Simulation summary

Calculations on the (010) surface of monoclinic Zn₇Ir₃ [C2/m] (slab thickness = 7.7 Å) with DFT-PBEsol yield an E_surf of 1.73 J/m². With WC, we obtain for the (110) surface of Fe3CoPt4 [P4/mmm] (9.5 Å film) (remark: doubtful: it includes the strain energy of another functional's geometry) an E_surf of 2.71 J/m². Calculations on Y on the vanadium site (Y_V) in CsCl-type RuV (1 in every 16 substituted) with MS-B86bl yield a substitution energy E_sub of 1.02 eV. With hybrid DFT (HSE06), we obtain for orthorhombic SnCoY [Pnma] (remark: doubtful) a calculated VBM–CBM gap of 0.42 eV. With DFT (LDA), we obtain for the (10-10) surface of CaAs [P-62m] (18.0 Å film) an E_vac − E_F of 2.98 eV. Calculations on the (0001) surface of hcp Co [P63/mmc] (17.9 Å film) with hybrid DFT (HSE06) (remark: doubtful: the cells may be in different spin or electronic states, so their differences needn't come from the stated change) yield a mean density of states in a window of roughly ±0.2 eV centred on E_F of 0.278 states/eV per atom, a spin polarization ratio near the Fermi energy of -21.03 % and a highest spin moment of any atom of 2.097 μ_B. With DFT (r2SCAN), we obtain for the (010) surface of CaIr2B2 [Fddd] (9.2 Å film) an E_surf of 2.02 J/m². With hybrid DFT (HSE06), we obtain for Ga substituting for Si in a sheet of InSiTe3 (1 in 6) an E_vac − E_F of 5.64 eV. With hybrid DFT (HSE06), we obtain for neutral H at an interstitial site (Hᵢ) in tetragonal CdAs₂ (cadmium diarsenide) [P4₁2₁2] (24-atom supercell, As-rich conditions) (remark: doubtful: it includes the strain energy of another functional's geometry) a formation energy E_f of 1.55 eV. Calculations on rhombohedral Ni₂Ca₃Sr₅S₁₂ [R32] with hybrid DFT (HSE06) yield an E_f of -1.58 eV atom⁻¹. With vdW-DF-cx, we obtain for the (001) surface of monoclinic Zn₄Pd₃Mg₂ [C2/m] (slab thickness = 15.0 Å) a mean density of states in a window of roughly ±0.2 eV centred on E_F of 0.314 states/eV per atom. Calculations on the (10-11) surface of Au2AgZn4 [R-3m] (3.7 Å film) with r2SCAN+SOC yield an E_vac − E_F of 3.92 eV.